Relaxed structures from a DFT study of interstitial O near the interface of amorphous HfO2 on amorphous In2O3

They can include metastable forms and reference structures, such as a clean host or a free molecule. Learned potentials proposed many of the starting structures, and made any amorphous part.

A periodic cell (Hf40In52O159, charge -1, net moment 1 μB), relaxed in HSE06:
251
Lattice="11 0 0 0 11 0 0 0 26.2338" pbc="T T T"
O 10.873 9.508 0.037
Hf 7.711 8.134 0.249
O 9.513 7.189 0.318
O 5.777 9.467 0.312
O 10.979 4.547 0.411
Hf 5.576 5.511 0.354
O 3.872 6.453 0.533
In 9.819 0.235 0.64
O 1.043 0.86 0.578
In 1.784 5.679 0.563
O 7.724 0.857 0.751
O 2.703 3.678 1
O 2.73 9.71 1.108
In 5.716 0.355 1.412
In 0.751 2.906 1.43
In 4.217 8.311 1.37
O 3.772 1.291 1.616
O 6.522 7.127 1.64
O 8.641 9.351 1.708
O 9.899 1.959 1.916
In 10.722 8.325 1.915
In 7.94 2.852 2.047
O 5.569 4.622 2.13
O 1.494 7.217 2.069
In 2.101 0.164 2.456
O 6.106 2.035 2.633
In 4.191 3.09 2.699
O 1.002 4.736 2.897
O 8.291 4.703 3.019
O 0.224 10.146 3.094
O 1.348 1.95 3.299
O 5.652 10.224 3.264
In 6.583 5.915 3.437
O 4.192 7.603 3.353
In 7.485 9.222 3.376
In 10.168 5.323 3.63
O 10.043 7.423 3.743
In 2.356 6.458 3.781
In 10.282 1.439 3.941
O 8.249 2.004 4.096
O 3.477 4.54 4.167
O 7.198 7.572 4.475
O 2.682 10.57 4.502
In 6.336 0.976 4.559
O 4.34 2.048 4.636
In 1.571 3.614 4.659
O 10.429 3.417 4.769
In 4.226 9.077 4.847
O 7.893 10.451 4.977
In 0.811 9.6 5.069
O 2.242 8.04 5.291
O 6.416 5.021 5.395
In 8.307 3.571 5.523
O 1.249 5.588 5.555
In 8.975 7.498 5.637
O 10.69 0.444 5.69
O 9.235 5.473 5.685
In 4.788 3.754 5.802
In 3.204 0.896 6.112
O 5.105 10.746 6.145
O 6.679 2.409 6.19
O 1.802 2.525 6.407
O 10.367 8.87 6.466
O 4.663 7.965 6.612
In 8.989 10.514 6.693
In 10.757 4.908 7.028
In 2.602 6.709 6.975
In 6.026 6.355 7.123
O 4.183 5.248 7.198
O 7.62 7.854 7.183
O 4.209 2.376 7.432
O 9.624 3.073 7.399
In 0.333 1.536 7.522
O 1.893 10.873 7.545
In 5.988 1.339 7.793
In 5.731 9.328 7.885
O 1.587 4.978 8.103
O 7.398 10.742 8.091
O 10.093 6.411 8.337
O 10.13 0.057 8.397
O 1.663 7.645 8.543
In 2.958 3.568 8.568
O 7.276 5.131 8.551
In 0.342 9.214 8.587
O 4.695 10.948 8.926
In 8.276 7.11 9.075
O 5.947 7.629 9.088
O 1.523 2.097 9.329
In 8.71 3.428 9.319
In 2.662 0.277 9.545
O 6.626 2.363 9.506
In 0.725 5.983 9.711
O 9.527 8.86 9.722
O 10.512 4.222 9.892
In 6.056 4.447 10.126
In 8.592 10.755 10.063
O 4.074 4.138 10.165
O 1.388 9.898 10.361
O 9.293 1.72 10.602
In 5.582 0.853 10.744
O 6.568 9.99 10.825
In 0.376 2.794 11.086
O 7.935 7.206 11.148
In 5.661 7.901 11.14
O 7.858 4.217 11.224
O 3.556 7.374 11.247
O 3.626 1.067 11.25
O 1.698 4.738 11.442
O 0.407 7.114 11.397
O 5.749 5.806 11.706
In 9.639 8.231 11.812
In 1.939 8.532 11.816
In 3.674 5.374 11.968
O 8.815 10.175 12.22
O 6.679 1.255 12.407
In 8.299 2.558 12.386
O 1.1 1.712 12.738
In 7.663 5.792 12.737
O 10.233 3.648 12.794
In 3.119 2.159 12.948
In 0.274 5.425 12.885
O 4.435 3.674 13.118
In 6.848 10.294 13.121
O 5.937 8.392 13.154
O 0.103 9.002 13.251
O 9.518 6.695 13.375
O 2.951 8.999 13.527
In 10.022 10.696 13.837
O 9.296 1.619 13.983
O 7.217 3.525 14.068
O 1.547 4.029 14.237
O 4.075 6.069 14.165
O 5.033 10.435 14.291
O 3.462 1.029 14.646
Hf 0.181 2.615 14.554
O 6.879 5.98 14.641
O 0.942 6.483 14.55
Hf 4.489 8.237 14.713
Hf 5.425 4.372 14.785
In 2.119 10.375 14.78
Hf 10.484 7.794 15.013
O 8.944 9.254 15.016
O 0.455 0.519 15.118
O 7.112 0.431 15.211
Hf 2.487 5.504 15.488
Hf 7.974 2.304 15.565
O 9.739 3.694 15.611
O 0.99 8.841 15.8
O 3.632 3.869 15.907
O 6.08 8.363 15.914
Hf 4.98 0.582 16.076
O 5.923 2.636 16.191
O 3.626 9.751 16.184
O 9.319 6.554 16.295
O 3.293 7.233 16.253
O 0.967 2.428 16.539
Hf 7.18 6.891 16.465
O 9.223 1.03 16.577
O 5.71 5.403 16.7
Hf 8.188 10.263 16.681
Hf 9.43 4.739 17.265
O 1.77 5.072 17.346
O 8.036 3.296 17.441
Hf 2.299 8.591 17.354
O 10.135 9.872 17.395
O 6.137 10.6 17.399
Hf 0.104 0.759 17.472
O 3.687 1.183 17.586
Hf 2.602 3.098 17.594
O 7.983 8.46 17.812
Hf 6.238 4.03 17.978
O 1.577 10.431 17.962
O 0.663 7.462 18.121
O 7.662 5.658 18.241
O 4.42 3.453 18.558
O 10.632 4.445 18.775
O 8.191 10.733 18.833
Hf 10.06 8.556 18.9
O 1.522 1.705 18.951
O 10.114 1.562 19.104
Hf 6.502 9.719 19.133
O 3.244 9.043 19.183
Hf 2.959 0.193 19.325
Hf 1.233 5.818 19.325
O 5.864 7.836 19.387
O 2.145 3.903 19.622
O 3.159 6.265 19.592
O 4.97 10.798 19.921
O 9.048 7.173 19.962
Hf 0.26 2.943 20.138
O 6.146 4.484 20.079
Hf 7.152 6.408 20.22
O 10.382 9.91 20.326
Hf 8.916 0.637 20.462
Hf 4.09 3.693 20.515
Hf 4.021 7.681 20.512
O 0.469 7.497 20.597
O 7.194 1.837 20.695
O 3.665 1.733 20.821
O 7.136 10.232 21.118
O 0.298 4.939 21.165
O 1.915 10.759 21.206
O 8.424 5.145 21.343
O 9.602 2.496 21.376
O 5.476 6.665 21.516
Hf 5.625 0.801 21.57
Hf 9.901 6.543 21.848
Hf 0.835 9.129 21.759
Hf 7.428 3.524 21.889
O 1.104 2.489 22.001
O 3.194 4.726 21.99
O 2.766 8.089 22.04
O 7.796 7.593 22.052
O 5.358 2.891 22.183
O 9.292 0.136 22.431
O 10.004 8.52 22.677
Hf 2.485 1.084 22.799
O 4.255 10.937 22.753
Hf 8.036 9.56 22.902
Hf 1.325 4.461 23
O 6.444 4.811 23.243
O 0.695 6.485 23.151
Hf 10.237 1.785 23.294
Hf 6.428 6.836 23.384
O 6.769 0.34 23.567
O 8.219 2.799 23.557
Hf 4.423 4.406 23.632
O 6.141 8.859 23.671
O 0.83 0.593 23.811
O 3.003 2.825 23.83
O 1.136 9.037 23.846
O 10.777 3.651 24.001
O 9.29 6.256 23.95
O 4.517 6.457 23.961
Hf 2.589 7.318 24.006
O 2.482 5.228 24.507
Hf 5.01 10.319 24.564
Hf 10.452 7.873 24.714
O 8.565 9.007 24.83
O 3.142 0.461 24.882
O 3.487 8.935 24.932
O 9.376 1.138 25.048
Hf 7.44 1.754 25.12
In 9.415 4.681 25.31
O 6.866 6.583 25.415
O 4.975 3.906 25.531
Hf 1.756 10.144 25.541
O 5.482 1.135 25.622
O 1.242 7.325 25.604
In 3.555 2.261 25.889
O 7.856 3.582 26.211

A periodic cell (Hf40In52O159, charge -2), relaxed in HSE06:
251
Lattice="11 0 0 0 11 0 0 0 26.2338" pbc="T T T"
O 10.871 9.503 0.035
Hf 7.721 8.126 0.232
Hf 5.578 5.502 0.328
O 9.515 7.175 0.299
O 5.779 9.465 0.307
O 10.975 4.552 0.42
In 1.79 5.674 0.532
O 3.878 6.45 0.528
In 9.824 0.237 0.625
O 1.043 0.852 0.587
O 7.723 0.862 0.745
O 2.705 3.673 0.998
O 2.728 9.696 1.111
In 5.718 0.355 1.403
In 0.752 2.908 1.435
In 4.227 8.307 1.36
O 3.772 1.285 1.611
O 6.537 7.118 1.624
O 8.652 9.352 1.688
O 9.905 1.956 1.906
In 10.73 8.324 1.905
In 7.946 2.846 2.038
O 5.569 4.627 2.114
O 1.49 7.199 2.063
In 2.105 0.158 2.455
O 6.103 2.042 2.619
In 4.188 3.096 2.683
O 0.999 4.722 2.898
O 8.279 4.676 3.083
O 0.234 10.136 3.106
O 1.351 1.943 3.304
O 4.208 7.606 3.347
O 5.676 10.223 3.25
In 6.569 5.933 3.424
In 7.518 9.231 3.368
In 10.178 5.332 3.633
O 10.013 7.422 3.717
In 2.367 6.457 3.772
In 10.288 1.419 3.936
O 8.258 1.973 4.064
O 3.468 4.556 4.151
In 6.343 0.975 4.536
O 7.19 7.588 4.469
O 2.702 10.567 4.501
O 4.329 2.07 4.613
In 1.566 3.613 4.662
O 10.419 3.409 4.752
In 4.255 9.085 4.843
O 7.926 10.446 4.974
In 0.833 9.608 5.089
O 2.26 8.033 5.285
O 6.405 5.061 5.38
In 8.31 3.595 5.452
O 1.226 5.589 5.548
In 8.963 7.508 5.632
O 10.713 0.443 5.693
O 9.246 5.485 5.693
In 4.793 3.781 5.771
In 3.225 0.91 6.106
O 6.69 2.448 6.127
O 5.141 10.789 6.103
O 1.813 2.539 6.414
O 10.378 8.852 6.46
O 4.688 8.012 6.621
In 9.014 10.505 6.7
In 10.752 4.909 7.047
In 2.579 6.714 6.973
In 6.021 6.379 7.121
O 4.17 5.279 7.162
O 7.626 7.888 7.196
O 4.243 2.41 7.393
O 9.656 3.063 7.394
In 0.356 1.529 7.538
O 1.924 10.883 7.534
In 6.025 1.361 7.725
In 5.767 9.345 7.911
O 1.595 4.997 8.106
O 7.416 10.768 8.074
O 10.16 0.037 8.399
O 10.076 6.382 8.389
In 2.982 3.583 8.531
O 7.268 5.189 8.514
O 1.645 7.649 8.543
In 0.333 9.216 8.639
O 4.705 10.987 8.85
In 8.257 7.116 9.094
O 5.938 7.643 9.115
O 1.586 2.096 9.326
In 8.797 3.366 9.331
O 6.666 2.416 9.418
In 2.689 0.258 9.546
In 0.721 5.98 9.733
O 9.506 8.867 9.751
O 10.604 4.149 9.907
O 4.106 4.185 10.114
In 6.097 4.474 10.092
In 8.551 10.747 10.119
O 1.419 9.889 10.386
In 5.601 0.913 10.643
O 9.32 1.669 10.586
O 6.526 10.021 10.765
O 3.666 1.097 11.206
In 0.622 2.83 11.152
O 7.922 4.24 11.166
O 7.902 7.221 11.181
In 5.651 7.92 11.175
O 3.545 7.37 11.339
O 0.388 7.132 11.402
O 1.71 4.771 11.46
O 5.762 5.79 11.725
In 9.604 8.239 11.846
In 1.921 8.541 11.9
In 3.687 5.321 11.954
O 6.759 1.361 12.241
In 8.4 2.582 12.341
O 8.696 10.147 12.279
In 7.706 5.741 12.721
O 10.313 3.604 12.76
O 1.335 1.774 12.854
In 0.289 5.441 12.92
O 4.408 3.64 13.135
In 6.643 10.49 13.15
In 3.461 1.821 13.181
O 5.766 8.601 13.152
O 0.057 9.016 13.251
O 9.538 6.657 13.392
O 2.951 9.14 13.576
In 9.925 10.668 13.867
O 4.786 0.329 13.962
O 9.285 1.622 13.979
O 7.245 3.57 14.02
O 4.062 6.105 14.156
O 1.397 4.156 14.385
Hf 0.191 2.595 14.546
O 1.047 6.635 14.458
O 6.87 6.053 14.575
Hf 5.439 4.428 14.715
Hf 4.436 8.137 14.678
In 2.13 10.498 14.875
Hf 10.515 7.8 15.026
O 0.372 0.504 15.124
O 8.951 9.195 15.073
O 7.094 0.364 15.164
O 3.057 1.471 15.374
Hf 7.949 2.314 15.54
Hf 2.435 5.544 15.544
O 9.659 3.672 15.583
O 3.686 3.989 15.819
O 1.005 8.889 15.79
O 6.04 8.362 15.855
Hf 4.978 0.541 16
O 5.892 2.649 16.123
O 3.753 9.769 16.053
O 9.345 6.526 16.292
O 3.282 7.264 16.29
Hf 7.191 6.919 16.421
O 9.164 1.028 16.587
O 0.811 2.464 16.574
O 5.723 5.44 16.637
Hf 8.181 10.246 16.691
Hf 2.764 2.726 17.126
Hf 9.396 4.704 17.258
O 1.721 5.064 17.342
Hf 2.272 8.621 17.348
O 7.964 3.289 17.428
O 10.151 9.868 17.415
O 6.179 10.615 17.392
Hf 0.06 0.761 17.48
O 3.889 1.101 17.73
O 7.966 8.44 17.783
O 1.678 10.531 17.799
Hf 6.15 4.043 17.926
O 0.682 7.511 18.096
O 7.628 5.658 18.208
O 4.266 3.521 18.435
O 10.576 4.449 18.799
O 1.561 1.723 18.902
Hf 10.049 8.542 18.911
O 8.22 10.671 18.857
O 10.116 1.538 19.12
Hf 6.489 9.727 19.132
O 3.158 9.048 19.196
Hf 1.244 5.763 19.252
Hf 2.949 0.204 19.355
O 5.832 7.848 19.361
O 3.172 6.239 19.578
O 2.052 3.948 19.805
O 9.004 7.173 19.949
O 6.058 4.481 20.007
O 4.944 10.732 19.975
Hf 0.262 2.942 20.124
Hf 7.114 6.391 20.175
O 10.414 9.9 20.318
Hf 3.972 3.716 20.416
Hf 8.905 0.629 20.479
Hf 4.004 7.675 20.488
O 0.436 7.469 20.563
O 7.182 1.825 20.676
O 3.669 1.739 20.803
O 7.143 10.241 21.122
O 0.195 4.923 21.226
O 1.9 10.755 21.229
O 8.36 5.143 21.306
O 9.582 2.487 21.377
O 5.463 6.668 21.496
Hf 5.61 0.81 21.576
Hf 0.833 9.092 21.743
Hf 9.879 6.519 21.819
Hf 7.408 3.505 21.882
O 1.075 2.465 22.018
O 3.197 4.734 22.009
O 7.781 7.596 22.047
O 2.761 8.073 22.027
O 5.364 2.873 22.198
O 9.301 0.123 22.434
O 10.001 8.507 22.66
Hf 2.464 1.074 22.816
O 4.245 10.944 22.763
Hf 8.033 9.547 22.893
Hf 1.31 4.465 22.983
O 0.7 6.506 23.147
O 6.445 4.809 23.233
Hf 10.238 1.79 23.288
Hf 6.413 6.832 23.361
O 6.766 0.341 23.567
O 8.217 2.806 23.554
Hf 4.431 4.377 23.598
O 6.139 8.856 23.673
O 0.822 0.597 23.849
O 3.005 2.811 23.831
O 1.136 9.041 23.832
O 9.296 6.24 23.931
O 10.785 3.642 24.02
O 4.51 6.438 23.954
Hf 2.59 7.305 23.994
O 2.458 5.223 24.517
Hf 5.007 10.316 24.561
Hf 10.457 7.861 24.687
O 8.576 9.002 24.819
O 3.14 0.448 24.896
O 3.488 8.926 24.925
O 9.366 1.14 25.043
Hf 7.434 1.754 25.11
In 9.419 4.681 25.307
O 6.866 6.583 25.396
O 4.973 3.897 25.52
Hf 1.754 10.127 25.538
O 5.481 1.133 25.619
O 1.246 7.343 25.601
In 3.553 2.257 25.883
O 7.853 3.591 26.213

A periodic cell (Hf40In52O159, charge -2), relaxed in HSE06:
251
Lattice="11 0 0 0 11 0 0 0 26.2338" pbc="T T T"
O 10.878 9.513 0.038
Hf 7.719 8.14 0.24
Hf 5.583 5.512 0.349
O 9.519 7.192 0.314
O 5.784 9.472 0.31
O 10.988 4.551 0.407
In 1.795 5.682 0.536
O 3.882 6.456 0.538
In 9.829 0.241 0.636
O 1.048 0.862 0.584
O 7.73 0.862 0.752
O 2.708 3.679 1.002
O 2.735 9.703 1.109
In 5.721 0.358 1.409
In 0.755 2.914 1.439
In 4.232 8.313 1.372
O 3.773 1.289 1.616
O 6.528 7.135 1.643
O 8.645 9.35 1.708
O 9.903 1.961 1.917
In 10.721 8.318 1.912
In 7.942 2.851 2.046
O 5.573 4.622 2.127
O 1.486 7.199 2.064
In 2.102 0.159 2.454
O 6.106 2.037 2.634
In 4.19 3.091 2.696
O 0.998 4.72 2.904
O 8.299 4.705 3.008
O 0.226 10.136 3.094
O 1.35 1.942 3.305
O 5.655 10.219 3.255
In 6.593 5.908 3.434
O 4.188 7.602 3.353
In 7.484 9.21 3.372
In 10.172 5.314 3.644
O 10.039 7.415 3.744
In 2.354 6.448 3.776
In 10.28 1.431 3.941
O 8.246 1.998 4.095
O 3.473 4.536 4.165
O 7.198 7.564 4.478
O 2.68 10.561 4.5
In 6.332 0.967 4.558
O 4.333 2.044 4.631
In 1.568 3.606 4.668
O 10.425 3.403 4.769
In 4.223 9.071 4.851
O 7.893 10.443 4.971
In 0.81 9.593 5.073
O 2.238 8.028 5.288
O 6.42 5.007 5.388
In 8.308 3.554 5.537
O 1.235 5.578 5.555
In 8.975 7.483 5.643
O 10.685 0.431 5.688
O 9.238 5.458 5.696
In 4.79 3.745 5.798
In 3.199 0.888 6.112
O 5.101 10.742 6.136
O 6.673 2.393 6.19
O 1.792 2.516 6.414
O 10.363 8.857 6.464
O 4.664 7.962 6.61
In 8.982 10.498 6.694
In 2.594 6.696 6.972
In 10.751 4.888 7.055
In 6.021 6.341 7.126
O 4.18 5.242 7.181
O 7.621 7.833 7.19
O 4.206 2.369 7.422
O 9.609 3.049 7.391
In 0.329 1.513 7.529
O 1.892 10.864 7.538
In 5.977 1.319 7.792
In 5.723 9.311 7.903
O 1.595 4.974 8.1
O 7.385 10.723 8.083
O 10.105 6.413 8.342
O 10.121 0.036 8.395
O 7.266 5.103 8.535
O 1.662 7.636 8.539
In 2.947 3.545 8.566
In 0.318 9.186 8.601
O 4.677 10.934 8.918
In 8.276 7.075 9.077
O 5.925 7.592 9.074
O 1.522 2.076 9.329
In 8.708 3.391 9.325
O 6.612 2.329 9.506
In 2.649 0.254 9.556
In 0.741 5.97 9.725
O 9.505 8.848 9.726
O 10.529 4.187 9.832
In 6.048 4.409 10.12
In 8.564 10.734 10.08
O 4.061 4.112 10.159
O 1.374 9.874 10.359
O 9.281 1.691 10.599
In 5.571 0.817 10.755
O 6.545 9.949 10.795
In 0.389 2.808 11.095
O 7.936 7.156 11.134
In 5.631 7.845 11.123
O 7.862 4.191 11.199
O 3.52 7.336 11.24
O 3.617 1.028 11.267
O 1.677 4.741 11.432
O 0.382 7.108 11.398
O 5.74 5.756 11.69
In 9.607 8.214 11.822
In 1.919 8.517 11.836
In 3.664 5.342 11.989
O 8.774 10.153 12.234
O 6.68 1.208 12.406
In 8.28 2.536 12.382
O 1.107 1.723 12.736
O 10.229 3.651 12.77
In 7.64 5.77 12.75
In 0.257 5.431 12.906
In 3.144 2.116 12.989
O 4.447 3.649 13.116
O 5.963 8.26 13.112
In 6.804 10.223 13.138
O 0.066 9.007 13.243
O 9.495 6.693 13.39
O 2.932 9.032 13.517
In 9.997 10.707 13.84
O 9.299 1.638 13.981
O 7.224 3.547 14.024
O 4.067 6.041 14.147
O 1.525 4.07 14.237
O 5.138 10.311 14.341
O 0.938 6.524 14.544
Hf 0.192 2.621 14.551
O 6.898 5.965 14.674
Hf 4.543 8.309 14.687
O 3.331 1.189 14.787
Hf 5.418 4.386 14.793
In 2.145 10.444 14.761
Hf 10.482 7.828 15.015
O 8.914 9.283 15.032
O 0.434 0.528 15.118
O 7.109 0.533 15.279
Hf 2.489 5.54 15.479
Hf 7.981 2.36 15.565
O 9.756 3.737 15.594
O 0.98 8.887 15.786
O 3.629 3.909 15.914
Hf 4.97 0.527 15.966
O 6.059 8.319 15.982
O 5.944 2.735 16.182
O 3.288 7.271 16.218
O 3.62 9.79 16.181
O 9.347 6.59 16.323
O 0.955 2.455 16.545
Hf 7.19 6.889 16.485
O 9.24 1.073 16.575
O 5.7 5.435 16.725
Hf 8.175 10.328 16.691
Hf 9.459 4.761 17.261
O 1.774 5.093 17.349
Hf 2.298 8.616 17.321
O 8.065 3.327 17.448
O 10.121 9.905 17.407
O 6.104 10.581 17.385
Hf 0.107 0.778 17.465
O 3.698 1.193 17.605
Hf 2.629 3.087 17.562
O 7.998 8.498 17.849
Hf 6.245 4.044 17.964
O 1.569 10.442 17.963
O 0.674 7.476 18.112
O 7.676 5.671 18.252
O 4.429 3.475 18.556
O 10.642 4.458 18.787
O 8.147 10.82 18.817
Hf 10.059 8.554 18.877
O 1.525 1.713 18.951
O 10.121 1.573 19.108
Hf 6.5 9.731 19.11
O 3.247 9.043 19.162
Hf 2.975 0.213 19.287
Hf 1.255 5.824 19.306
O 5.872 7.841 19.392
O 2.153 3.907 19.619
O 3.183 6.254 19.611
O 4.966 10.785 19.938
O 9.066 7.165 19.964
Hf 0.272 2.951 20.131
O 6.156 4.493 20.091
Hf 7.16 6.416 20.215
O 10.357 9.907 20.316
Hf 8.918 0.65 20.456
Hf 4.09 3.712 20.506
Hf 4.029 7.699 20.497
O 0.485 7.504 20.593
O 7.195 1.849 20.708
O 3.679 1.745 20.815
O 7.148 10.243 21.115
O 0.307 4.947 21.173
O 1.908 10.772 21.212
O 9.609 2.504 21.377
O 8.429 5.155 21.354
O 5.478 6.675 21.52
Hf 5.624 0.81 21.559
Hf 0.835 9.14 21.744
Hf 9.916 6.546 21.836
Hf 7.425 3.537 21.889
O 1.109 2.497 22.004
O 3.195 4.733 22
O 7.801 7.604 22.05
O 2.776 8.102 22.035
O 5.357 2.904 22.193
O 9.303 0.142 22.433
O 10.011 8.524 22.673
Hf 2.485 1.086 22.792
O 4.263 10.951 22.758
Hf 8.043 9.567 22.89
Hf 1.329 4.467 22.999
O 0.703 6.496 23.155
Hf 10.243 1.793 23.289
O 6.45 4.819 23.255
Hf 6.43 6.845 23.374
O 6.779 0.343 23.575
O 8.223 2.807 23.559
Hf 4.429 4.407 23.629
O 6.148 8.865 23.673
O 0.835 0.606 23.82
O 3.006 2.829 23.836
O 1.142 9.049 23.836
O 10.781 3.657 24.003
O 9.3 6.262 23.951
O 4.52 6.46 23.965
Hf 2.597 7.327 23.991
O 2.481 5.237 24.517
Hf 5.017 10.328 24.56
Hf 10.46 7.878 24.703
O 8.574 9.014 24.827
O 3.147 0.459 24.888
O 3.495 8.939 24.926
O 9.383 1.147 25.049
Hf 7.447 1.756 25.114
In 9.419 4.686 25.307
O 6.87 6.59 25.415
O 4.975 3.91 25.534
Hf 1.763 10.139 25.538
O 5.487 1.143 25.624
O 1.254 7.349 25.6
In 3.554 2.263 25.887
O 7.858 3.589 26.213

A periodic cell (Hf40In52O159, charge -1, net moment 1 μB), relaxed in HSE06:
251
Lattice="11 0 0 0 11 0 0 0 26.2338" pbc="T T T"
O 10.872 9.51 0.036
Hf 7.709 8.143 0.241
Hf 5.556 5.525 0.342
O 9.507 7.19 0.309
O 5.78 9.478 0.294
O 10.979 4.553 0.407
O 3.858 6.473 0.533
In 9.82 0.243 0.622
O 1.048 0.858 0.571
In 1.773 5.693 0.586
O 7.724 0.862 0.736
O 2.704 3.686 0.992
O 2.74 9.709 1.108
In 5.719 0.366 1.397
In 0.754 2.91 1.424
In 4.242 8.322 1.385
O 3.773 1.297 1.604
O 6.506 7.15 1.634
O 8.647 9.358 1.697
O 9.906 1.961 1.895
In 10.716 8.343 1.922
In 7.949 2.858 2.036
O 5.562 4.642 2.117
O 1.483 7.235 2.085
In 2.109 0.166 2.454
O 6.106 2.053 2.611
In 4.188 3.102 2.684
O 1.005 4.748 2.885
O 8.283 4.702 3.038
O 0.226 10.161 3.109
O 5.669 10.228 3.237
O 1.355 1.956 3.29
In 6.575 5.932 3.43
O 4.2 7.61 3.364
In 7.502 9.228 3.373
In 10.172 5.335 3.624
O 10.014 7.429 3.73
In 2.36 6.472 3.789
In 10.29 1.423 3.923
O 8.259 1.988 4.064
O 3.471 4.555 4.157
In 6.343 0.979 4.53
O 7.189 7.585 4.477
O 2.699 10.571 4.49
O 4.341 2.065 4.611
O 10.425 3.416 4.733
In 1.566 3.622 4.653
In 4.245 9.084 4.859
O 7.913 10.454 4.971
In 0.833 9.619 5.093
O 2.256 8.047 5.305
O 6.414 5.044 5.385
In 8.322 3.579 5.48
O 1.238 5.594 5.553
In 8.967 7.505 5.637
O 10.7 0.452 5.688
O 9.245 5.48 5.688
In 4.794 3.77 5.778
In 3.221 0.911 6.09
O 6.691 2.431 6.141
O 5.132 10.769 6.103
O 1.811 2.536 6.399
O 10.374 8.862 6.464
O 4.682 7.984 6.629
In 9.007 10.514 6.69
In 10.756 4.92 7.044
In 2.6 6.712 6.982
In 6.032 6.359 7.121
O 4.183 5.258 7.185
O 7.622 7.871 7.196
O 4.232 2.389 7.401
O 9.646 3.07 7.381
In 0.349 1.533 7.52
O 1.912 10.872 7.507
In 6.014 1.342 7.731
In 5.774 9.319 7.902
O 1.596 4.987 8.105
O 7.417 10.755 8.079
O 10.155 0.039 8.397
O 10.085 6.41 8.371
In 2.977 3.572 8.54
O 7.287 5.157 8.534
O 1.661 7.642 8.552
In 0.327 9.195 8.611
O 4.711 10.951 8.857
In 8.26 7.113 9.101
O 5.957 7.622 9.119
O 1.563 2.087 9.309
In 8.752 3.392 9.308
O 6.658 2.391 9.434
In 2.679 0.248 9.503
In 0.725 5.978 9.726
O 9.516 8.857 9.748
O 10.555 4.181 9.886
O 4.101 4.14 10.139
In 6.082 4.466 10.104
In 8.588 10.753 10.088
O 1.414 9.884 10.362
In 5.615 0.865 10.647
O 9.329 1.696 10.584
O 6.561 9.993 10.783
In 0.505 2.805 11.101
O 3.667 1.056 11.17
O 7.892 4.228 11.19
O 7.91 7.221 11.194
In 5.666 7.919 11.181
O 3.564 7.353 11.305
O 1.698 4.754 11.433
O 0.402 7.127 11.405
O 5.754 5.799 11.727
In 9.629 8.234 11.838
In 1.951 8.53 11.845
In 3.679 5.319 11.947
O 6.754 1.312 12.266
O 8.753 10.151 12.254
In 8.378 2.576 12.35
In 7.688 5.74 12.734
O 1.234 1.748 12.774
O 10.28 3.619 12.772
In 0.29 5.426 12.899
In 3.347 1.904 13.027
In 6.75 10.438 13.149
O 4.383 3.657 13.154
O 5.77 8.627 13.177
O 0.103 9.022 13.267
O 9.534 6.665 13.388
O 3.001 9.069 13.535
In 9.949 10.669 13.863
O 4.814 0.536 14
O 9.289 1.615 13.975
O 7.223 3.539 14.044
O 4.064 6.063 14.194
O 1.45 4.112 14.316
Hf 0.217 2.582 14.534
O 1.016 6.574 14.488
O 6.85 6.011 14.598
Hf 4.449 8.109 14.723
Hf 5.417 4.359 14.776
In 2.057 10.354 14.797
O 3.068 1.203 15.01
Hf 10.496 7.773 15.015
O 8.941 9.191 15.043
O 7.082 0.346 15.137
O 0.371 0.487 15.146
Hf 7.964 2.289 15.538
Hf 2.456 5.492 15.51
O 9.713 3.647 15.594
O 0.998 8.828 15.821
O 3.622 3.888 15.932
O 6.057 8.345 15.88
O 3.74 9.746 16.043
Hf 4.905 0.625 16.071
O 5.917 2.639 16.165
O 9.339 6.517 16.282
O 3.279 7.222 16.3
Hf 7.191 6.889 16.436
O 9.158 1.001 16.578
O 0.928 2.431 16.555
O 5.724 5.406 16.675
Hf 8.162 10.226 16.669
Hf 9.428 4.702 17.247
O 8.016 3.281 17.422
O 1.718 5.072 17.351
Hf 2.298 8.598 17.364
O 10.138 9.862 17.39
O 6.142 10.64 17.382
Hf 0.078 0.752 17.454
O 3.714 1.221 17.65
Hf 2.583 3.09 17.597
O 7.962 8.434 17.779
O 1.64 10.479 17.86
Hf 6.234 4.039 17.969
O 0.688 7.501 18.14
O 7.661 5.654 18.226
O 4.402 3.507 18.546
O 10.607 4.447 18.784
O 8.209 10.662 18.843
Hf 10.049 8.57 18.909
O 1.492 1.69 18.96
O 10.082 1.569 19.086
Hf 6.474 9.732 19.117
O 3.228 9.057 19.186
Hf 2.947 0.204 19.338
Hf 1.219 5.818 19.33
O 5.848 7.848 19.383
O 2.128 3.899 19.614
O 3.144 6.271 19.593
O 4.956 10.803 19.924
O 9.036 7.184 19.956
Hf 0.239 2.942 20.131
O 6.147 4.488 20.071
Hf 7.146 6.415 20.205
O 10.407 9.924 20.318
Hf 8.9 0.637 20.452
Hf 4.082 3.7 20.507
Hf 4.014 7.681 20.515
O 0.455 7.497 20.603
O 7.185 1.838 20.673
O 3.654 1.743 20.814
O 7.12 10.239 21.111
O 0.291 4.943 21.165
O 1.915 10.758 21.209
O 8.415 5.155 21.333
O 9.586 2.502 21.366
O 5.47 6.666 21.509
Hf 5.621 0.805 21.571
Hf 9.891 6.549 21.847
Hf 0.833 9.128 21.764
Hf 7.423 3.528 21.873
O 1.089 2.49 21.996
O 3.187 4.731 21.981
O 7.789 7.6 22.044
O 2.76 8.087 22.041
O 5.355 2.895 22.172
O 9.284 0.14 22.415
O 9.998 8.528 22.673
O 4.247 10.943 22.747
Hf 2.475 1.088 22.799
Hf 8.026 9.566 22.894
Hf 1.317 4.465 22.997
O 6.44 4.813 23.233
O 0.682 6.489 23.156
Hf 10.229 1.79 23.282
Hf 6.431 6.836 23.379
O 8.21 2.799 23.541
O 6.762 0.343 23.554
Hf 4.418 4.411 23.623
O 6.136 8.861 23.662
O 0.819 0.595 23.803
O 2.997 2.83 23.823
O 1.133 9.038 23.849
O 9.275 6.265 23.942
O 10.766 3.656 23.995
O 4.519 6.459 23.962
Hf 2.586 7.317 24.012
O 2.482 5.232 24.497
Hf 5.006 10.322 24.556
Hf 10.449 7.877 24.712
O 8.561 9.015 24.823
O 3.136 0.464 24.876
O 3.486 8.939 24.924
O 9.37 1.139 25.032
Hf 7.436 1.763 25.11
In 9.415 4.695 25.308
O 6.862 6.589 25.413
O 4.97 3.914 25.523
Hf 1.76 10.142 25.547
O 5.479 1.144 25.607
O 1.238 7.327 25.607
In 3.552 2.265 25.882
O 7.862 3.585 26.201
